Calculated properties

| Formula | Symmetry | System | Functional | Remark | Result |
|---|---|---|---|---|---|
| Ga3RhTi2 | P6_3/mmc, hexagonal | gallium-site lead (PbGa) (11-fold site), 1 in 18 | HISS | - | density of states within about 0.4 eV of the Fermi level 0.343 states/eV per atom |
| CNOTi6 | P4_2nm, tetragonal | - | DFT-PBEsol | - | density of states within about 0.4 eV of the Fermi level 0.523 states/eV per atom; shear modulus (Hill average) 112.5 GPa; Young's modulus (Hill average) 285.3 GPa; highest zone-centre vibration of the computed cell 696.3 cm⁻¹; Poisson's ratio (Hill average) 0.269 |
| La4PtRhTe2 | P2/m, monoclinic | neutral rhodium-on-tellurium antisite defect (RhTe) (site 1 of 2), 32-atom cell | HISS | - | density of states within about 0.4 eV of the Fermi level 0.490 states/eV per atom |
| Ba2BiO6Sn | Fm-3m, cubic | bismuth-site iron (FeBi), 1 in 4 | AM05+U+SOC | - | density of states within about 0.4 eV of the Fermi level 0.083 states/eV per atom; net spin moment of the cell 4.849 μB; largest spin moment on one atom 4.233 μB; largest orbital moment on one atom, in size 0.023 μB |
| Ag6SbSn | P4/mmm, tetragonal | - | BEEF-vdW | - | density of states within about 0.4 eV of the Fermi level 0.276 states/eV per atom |
| Ge4NiPdPt6 | Pm, monoclinic | - | DFT (LDA) | - | density of states within about 0.4 eV of the Fermi level 0.275 states/eV per atom |
| ScZrAl | I4mm | - | HSE12s | - | density of states within about 0.4 eV of the Fermi level 0.588 states/eV per atom |
| OSc3Zn | P6_3/m, hexagonal | neutral vacancy on the oxygen sublattice (VO), 30-atom cell | DFT-r2SCAN | - | density of states within about 0.4 eV of the Fermi level 0.873 states/eV per atom |
| GeSiC | P1 | neutral Si-on-Ge antisite (site 4 of 4), 48-atom cell | DFT (LDA) | - | density of states within about 0.4 eV of the Fermi level 0.150 states/eV per atom |
| Al2C2CrZr3 | P3m1, trigonal | chromium-site iron (FeCr), 1 in 4 | DFT-PBEsol | - | density of states within about 0.4 eV of the Fermi level 0.509 states/eV per atom; spin polarisation near the Fermi level -1.07 %; net spin moment of the cell 4.153 μB; largest spin moment on one atom 1.195 μB |
| Pt3Rh8 | C2/m, monoclinic | - | DFT-PBEsol | - | density of states within about 0.4 eV of the Fermi level 1.492 states/eV per atom |
| Mg4LaY | F-43m | In substituting for Mg, 1 in 32 | DFT-r2SCAN | - | density of states within about 0.4 eV of the Fermi level 0.919 states/eV per atom |
| Y4PtAl3 | Pmm2 | Ir substituting for Pt, 1 in 4 | DFT-HSE06 | - | density of states within about 0.4 eV of the Fermi level 0.608 states/eV per atom |
| Ca2ZnGa4Al3 | C222 | In substituting for Ga (site 2 of 3), 1 in 12 | BLYP | - | density of states within about 0.4 eV of the Fermi level 0.235 states/eV per atom |
| CmPd3 | Pm-3m, cubic | neutral vacancy on the Cm sublattice (VCm), 32-atom cell | DFT-PBEsol | doubtful | density of states within about 0.4 eV of the Fermi level 0.841 states/eV per atom |
| Ag12InAu3 | Fmm2 | - | DFT-HSE06 | - | density of states within about 0.4 eV of the Fermi level 0.228 states/eV per atom |
| W2MoN3 | P1 | neutral W vacancy (site 3 of 3), 36-atom cell | r2SCAN+SOC | - | density of states within about 0.4 eV of the Fermi level 0.455 states/eV per atom |
| GaMn2W | Fm-3m, cubic | neutral manganese-on-gallium antisite defect (MnGa), 32-atom cell | DFT-PBEsol | - | density of states within about 0.4 eV of the Fermi level 0.835 states/eV per atom; spin polarisation near the Fermi level -25.24 %; net spin moment of the cell 7.84 μB; largest spin moment on one atom 1.514 μB |
| Sr4Mg3 | Cmmm | In substituting for Mg, 1 in 12 | HSE12 | - | density of states within about 0.4 eV of the Fermi level 0.790 states/eV per atom |
| CaGa2Ru | R-3m, rhombohedral | neutral vacancy on the calcium sublattice (VCa), 32-atom cell | DFT-HSE06 | - | density of states within about 0.4 eV of the Fermi level 0.421 states/eV per atom |
| Ru3Ta | P6_3/mmc, hexagonal | neutral tantalum-on-ruthenium antisite defect (TaRu), 24-atom cell | optB88-vdW | - | density of states within about 0.4 eV of the Fermi level 0.993 states/eV per atom |
| PSb5Y6 | C2/m, monoclinic | - | DFT-PBEsol | - | density of states within about 0.4 eV of the Fermi level 0.180 states/eV per atom |
| ScSi4TiZr4 | P4/m, tetragonal | silicon-site nickel (NiSi), 1 in 16 | DFT-r2SCAN | - | density of states within about 0.4 eV of the Fermi level 0.823 states/eV per atom |
| Al2Mo2TaW3 | Pmm2, orthorhombic | - | DFT (LDA) | - | density of states within about 0.4 eV of the Fermi level 0.360 states/eV per atom |
| molybdenum diphosphide (MoP2) | Cmc2_1, orthorhombic | - | DFT-PBEsol | - | density of states within about 0.4 eV of the Fermi level 0.177 states/eV per atom |
| Ta5Ti2 | I4/mmm, tetragonal | - | vdW-DF2 | - | density of states within about 0.4 eV of the Fermi level 1.593 states/eV per atom |
| Ca5Ir3O12 | P-62m, hexagonal | - | DFT-HSE06 | - | density of states within about 0.4 eV of the Fermi level 0.304 states/eV per atom |
| TiTe2 | P63mc | - | HSE06+D3(BJ) | doubtful | density of states within about 0.4 eV of the Fermi level 0.265 states/eV per atom |
| Mg3O2Sc9 | P-3m1, trigonal | - | DFT-HSE06 | - | density of states within about 0.4 eV of the Fermi level 0.665 states/eV per atom |
| IrCoPt | I4mm | Ni substituting for Ir, 1 in 18 | SOGGA | - | density of states within about 0.4 eV of the Fermi level 1.270 states/eV per atom; spin polarisation near the Fermi level -2.22 %; largest spin moment on one atom 1.714 μB |
| Zr2PtPdAlGa | Amm2 | - | DFT-r2SCAN | - | density of states within about 0.4 eV of the Fermi level 0.580 states/eV per atom; energy of mixing from Zr2PtPdGa2 and Zr2PtPdAl2 in the P-6m2 structure 10.20 meV/atom |
| Ba2FeO6W double perovskite | Fm-3m, cubic | iron-site aluminum (AlFe), 1 in 4 | DFT-PBEsol | - | density of states within about 0.4 eV of the Fermi level 0.191 states/eV per atom; spin polarisation near the Fermi level -96.33 %; net spin moment of the cell 11 μB; largest spin moment on one atom 3.488 μB |